DFT results

## Cs₂RuH₈ in C2/c
r2SCAN results
net magnetic moment μ: 0.0 Bohr magnetons per atom

## NbFe₆Ga₅ in Cmmm, double counting: fixed, bands: pbesol, kelvin: 600
PBEsol+DMFT at 600 K with a fixed double counting results
proportion of states on the magnetic ions at the poorer edge of the DMFT band gap, defined as 0 if the gap is absent or set by a broad band: 0.00 %

## Tl₄O(CO₃) in C2/m
r2SCAN results
net magnetic moment μ: 0.0 Bohr magnetons per atom

## CoAl₃ in C2/m
r2SCAN results
bulk modulus K: 131 GPa

## Cd3IrO6 in P21/c
r2SCAN results
formation energy: -1.1 eV/atom

## BaMg₃O₄ in Cm
r2SCAN results
net magnetic moment μ: 0.0 Bohr magnetons per atom

## Cs₂MgTe₂ in P4₂/mcm
HSE06 results
theoretical minimum direct band gap: 2.99 eV

## Nb₄MnC₂ in Cmcm
r2SCAN results
ρ: 7.80 g/cc
energy above the lowest-energy combination of other phases: 90 meV/atom
cohesive energy per atom: 6.73 eV/atom
density of states at the Fermi level: 0.46 per eV per atom